DFT results

SiHI2 adsorbed at Co/Si-terminated CoSi(100) with 0.6 nm⁻² of pre-adsorbed iPr-dad (1.56 nm² cell, iPr-dad: 1,4-diisopropyl-1,4-diazabutadiene) was studied in rev-vdW-DF2 (remark: this method missed its lab check on clean surfaces; an adsorbed state may be short-lived; the clean surface's cell may differ in width), where its change in adsorption energy from the clean surface (positive if weaker) equals -0.08 eV.

C2H5 adsorbed on Ru(0001) precovered with 0.6 cymene per nm² (1.59 nm² cell, cymene: p-cymene) was studied in RPBE//rev-vdW-DF2 (remark: the same calculation in rev-vdW-DF2 missed its lab check on clean surfaces; the clean surface's cell may differ in width), where its change in adsorption energy from the clean surface (positive if weaker) equals 0.11 eV.